Simulation summary

According to PBEsol, monoclinic FeCrSi2 (P21) (+3% strain along the [100] axis, no transverse cell relaxation) has a magnetic moment of 0.26 μB/atom.
According to PBE, tetragonal Pb2TiRuO6 (I4/m) has a magnetic moment of 0.20 μB/atom.
According to PBE, a sheet of VS2 (remark: doubtful) has a magnetic moment of 0.09 μB/atom.
At the PBEsol+U level, hexagonal ErTa (P-6m2) shows a magnetic moment of 1.51 μB/atom.
According to PBEsol, trigonal LaY2TiO6 (P3m1) has a magnetic moment of 0.10 μB/atom.
At the PW91 level, layered perovskite potassium tetrafluoronickelate(II) (+3.38% shear deformation between [100] and [001]) shows a magnetic moment of 0.00 μB/atom.
According to PBEsol, monoclinic Mn3Co2Ni7 (P2/m) has a magnetic moment of 1.11 μB/atom.
According to PBE+U, orthorhombic SrInCrO4 (Pnma) has a magnetic moment of 0.00 μB/atom.
According to LDA, cubic Sr2TiMnSe6 (Fm-3m) has a magnetic moment of 0.31 μB/atom.
According to PW91, double perovskite Ba2LiOsO6 ((111) biaxial strain, ε = +1.5%) (remark: doubtful: the smearing may have much effect on the result) has a magnetic moment of 0.02 μB/atom.
At the LDA+U level, siderite (iron carbonate) (ferromagnetic) shows a magnetic moment of 0.80 μB/atom.
At the PBEsol level, a two-dimensional structure of CoCrS2Br2 (biaxially strained in plane by -0.8%) shows a magnetic moment of 0.49 μB/atom.
According to r2SCAN, fcc nickel has a magnetic moment of 0.72 μB/atom. Measurements on it find a saturation moment per atom of 0.6 μB (bulk).
According to PBE+U, double perovskite barium nickel tungstate (+6.75% shear deformation between [110] and [001]) has a magnetic moment of 0.20 μB/atom.
At the PBEsol level, monoclinic manganese metavanadate (C2/m) shows a magnetic moment of 0.56 μB/atom.
According to AM05, monoclinic Pd3Ni5 (Pm) (+2.4% biaxial strain parallel to (001), zero out-of-plane strain) has a magnetic moment of 0.56 μB/atom.
According to LDA, orthorhombic MgCoO2 (Pmmm) has a magnetic moment of 0.00 μB/atom.
At the PBE level, CaMnFeAs2 (I-4m2) shows a magnetic moment of 0.52 μB/atom.
According to MS2, tetragonal ZrVN2 (P4/mmm) has a magnetic moment of 0.52 μB/atom.
At the revPBE level, orthorhombic V2TaNbO8 (Immm) (uniaxial [001] strain of +1.6%) shows a magnetic moment of 0.33 μB/atom.
According to PW91, L12 PtFe3 has a magnetic moment of 2.12 μB/atom. Experimentally, PtFe3 (Pm-3m) has a saturation moment per atom of 2.2 μB (Cu3Au (L1_2) type, ordered, extrapolated to 0 K, magnetization).
At the PBE level, FeV2NbO8 (C2/m) (remark: not the ground state) shows a magnetic moment of 0.42 μB/atom.
According to revPBE, L10 MnPd (P4/mmm) (remark: not the ground state) has a magnetic moment of 2.20 μB/atom.
According to PBE+U, Cr2OsO6 (P42/mnm) has a magnetic moment of 0.00 μB/atom.
At the PBE+U level, orthorhombic CsPtFeF5 (Imma) shows a magnetic moment of 0.00 μB/atom.
According to PBEsol, cubic Sr2CoMoO6 (Fm-3m) (at 4.5 GPa) has a magnetic moment of 0.30 μB/atom.
At the PBEsol level, orthorhombic PtNi5 (Pmmm) (uniaxial [001] strain of -1%) shows a magnetic moment of 0.61 μB/atom.
According to PW91, a sheet of GeCrTe3 has a magnetic moment of 0.60 μB/atom.
According to PBE+U, monoclinic Li3AgCr2O6 (C2/m) has a magnetic moment of 0.33 μB/atom.
According to LDA, orthorhombic MoFe (Cmme) (uniaxial [100] strain of -1%) has a magnetic moment of 1.04 μB/atom.
According to BLYP, PdNiV (P4/nmm) has a magnetic moment of 0.33 μB/atom.
At the PBE+U level, tetragonal Ba2ZrVO6 (I4/mmm) shows a magnetic moment of 0.10 μB/atom.